Computed values

Calculations on aqueous [RuO2F3(H2O)]⁻ (distorted octahedral, triplet) with ωB97M-V/SMD//B3LYP-D4 with no outer waters yield an ε_HOMO of -10.010 eV, a lowest unoccupied molecular orbital (LUMO) energy (state may be diffuse) of -1.708 eV, a solvation energy from a continuum solvent model of -276.3 kJ/mol and a dipole moment relative to the centre of mass of 5.84 D.
Calculations on aqueous [Ir(H2O)6]³⁺ (octahedral, singlet) with ωB97M-V/SMD//B3LYP-D4 with no outer waters yield an ε_HOMO of -10.728 eV, a lowest unoccupied molecular orbital (LUMO) energy (state may be diffuse) of 0.213 eV, a solvation energy from a continuum solvent model of -2016.6 kJ/mol and a dipole moment relative to the centre of mass of 6.64 D.
With ωB97M-V/SMD//B3LYP-D4 with no outer waters, we obtain for aqueous [In(OH)3(H2O)3] (octahedral, singlet) an ε_HOMO of -10.090 eV, a lowest unoccupied molecular orbital (LUMO) energy (state may be diffuse) of 0.232 eV, a solvation energy from a continuum solvent model of -188.7 kJ/mol and a dipole moment μ of 8.63 D.
With ωB97M-V/SMD//B3LYP-D4 with no outer waters, we obtain for [AsO₃(OH)]²⁻ in aqueous solution (singlet, tetrahedral structure) an ε_HOMO of -9.317 eV, a lowest unoccupied molecular orbital (LUMO) energy (state may be diffuse) of 0.990 eV, a solvation energy from a continuum solvent model of -1001.5 kJ/mol and a dipole moment relative to the centre of mass of 4.78 D.
With ωB97M-V/SMD//B3LYP-D4 with no outer waters, we obtain for the water-solvated anion HS₂O₃⁻ (singlet, protonated at S; ligand, in any protonation state: thiosulfate) an ε_HOMO of -9.504 eV, a lowest unoccupied molecular orbital (LUMO) energy (state may be diffuse) of 0.735 eV, a solvation energy from a continuum solvent model of -255.0 kJ/mol and a dipole moment relative to the centre of mass of 4.81 D.
With ωB97M-V/SMD//B3LYP-D4 with no outer waters, we obtain for [Ga(C₄H₃O₆)(H₂O)₃](aq) (octahedral, singlet, ligand bound by 1 alcohol O and 2 carboxyl O, protonated at alcohol O; ligand, in any protonation state: L-tartrate) an ε_HOMO of -9.477 eV, a lowest unoccupied molecular orbital (LUMO) energy (state may be diffuse) of 0.460 eV, a solvation energy from a continuum solvent model of -366.2 kJ/mol and a dipole moment μ of 27.61 D.
With ωB97M-V/SMD//B3LYP-D4 with no outer waters, we obtain for aqueous [InF2(H2O)4]⁺ (octahedral, singlet) (remark: a structure keeps a stray imaginary mode) an ε_HOMO of -12.253 eV, a lowest unoccupied molecular orbital (LUMO) energy (state may be diffuse) of 0.030 eV, a solvation energy from a continuum solvent model of -375.4 kJ/mol and a dipole moment relative to the centre of mass of 5.06 D.
With ωB97M-V/SMD//B3LYP-D4 with no outer waters, we obtain for [Bi(C₂H₆O₇P₂)(H₂O)₆]⁺ in aqueous solution (dodecahedral, singlet, ligand bound by 2 phosphoryl O, protonated at alcohol O and phosphoryl O ×2; ligand, in any protonation state: 1-hydroxyethane-1,1-diphosphonate) an ε_HOMO of -10.071 eV, a lowest unoccupied molecular orbital (LUMO) energy (state may be diffuse) of 0.511 eV, a solvation energy from a continuum solvent model of -537.1 kJ/mol and a dipole moment relative to the centre of mass of 28.95 D.
With ωB97M-V/SMD//B3LYP-D4 with no outer waters, we obtain for the monoanion [RhCl₄(H₂O)₂]⁻ in water solution (octahedral structure, 2S + 1 = 1) an ε_HOMO of -9.232 eV, a lowest unoccupied molecular orbital (LUMO) energy (state may be diffuse) of -0.199 eV, a solvation energy from a continuum solvent model of -277.8 kJ/mol and a dipole moment relative to the centre of mass of 12.40 D.
With ωB97M-V/SMD//B3LYP-D4 with no outer waters, we obtain for aqueous [ZrF2(OH)2(H2O)2] (distorted octahedral, singlet) an ε_HOMO of -11.229 eV, a lowest unoccupied molecular orbital (LUMO) energy (state may be diffuse) of 0.549 eV, a solvation energy from a continuum solvent model of -148.6 kJ/mol and a dipole moment μ of 11.41 D.
Calculations on [NiCl(H₂O)₅]⁺ in aqueous solution (triplet state, octahedral geometry) with ωB97M-V/SMD//B3LYP-D4 with no outer waters yield an ε_HOMO of -9.891 eV, a lowest unoccupied molecular orbital (LUMO) energy (state may be diffuse) of 0.467 eV, a solvation energy from a continuum solvent model of -339.9 kJ/mol and a dipole moment relative to the centre of mass of 9.10 D.
With ωB97M-V/SMD//B3LYP-D4 with no outer waters, we obtain for aqueous [Zn(H2PO2)(H2O)5]⁺ (octahedral, singlet, ligand bound by 1 O; ligand, in any protonation state: hypophosphite) an ε_HOMO of -10.393 eV, a lowest unoccupied molecular orbital (LUMO) energy (state may be diffuse) of 0.421 eV, a solvation energy from a continuum solvent model of -355.6 kJ/mol and a dipole moment relative to the centre of mass of 14.60 D.
With ωB97M-V/SMD//B3LYP-D4 with no outer waters, we obtain for aqueous [Cu(CHO2)(H2O)5]⁺ (octahedral, doublet, ligand bound by 1 carboxyl O; ligand, in any protonation state: formate) an ε_HOMO of -10.559 eV, a lowest unoccupied molecular orbital (LUMO) energy (state may be diffuse) of -0.780 eV, a solvation energy from a continuum solvent model of -359.4 kJ/mol and a dipole moment relative to the centre of mass of 13.57 D.
Calculations on [WF₇(OH)]²⁻ in aqueous solution (triangular dodecahedral, 2S+1 = 1) with ωB97M-V/SMD//B3LYP-D4 with no outer waters yield an ε_HOMO of -11.093 eV, a lowest unoccupied molecular orbital (LUMO) energy (state may be diffuse) of -0.336 eV, a solvation energy from a continuum solvent model of -830.6 kJ/mol and a dipole moment relative to the centre of mass of 2.74 D.
With ωB97M-V/SMD//B3LYP-D4 with no outer waters, we obtain for [Ru(CH₂N₅)(H₂O)₅]⁺ in aqueous solution (octahedral, singlet, ligand bound by 1 ring N; ligand, in any protonation state: 5-aminotetrazolate) an ε_HOMO of -7.837 eV, a lowest unoccupied molecular orbital (LUMO) energy (state may be diffuse) of 0.496 eV, a solvation energy from a continuum solvent model of -356.9 kJ/mol and a dipole moment relative to the centre of mass of 10.75 D.
With ωB97M-V/SMD//B3LYP-D4 with no outer waters, we obtain for [NbO(O₂)₂(OH)]²⁻ in aqueous solution (roughly pentagonal pyramidal, singlet, ligand bound by 4 O; ligand, in any protonation state: peroxide) an ε_HOMO of -8.680 eV, a lowest unoccupied molecular orbital (LUMO) energy (state may be diffuse) of 1.044 eV, a solvation energy from a continuum solvent model of -897.0 kJ/mol and a dipole moment relative to the centre of mass of 2.89 D.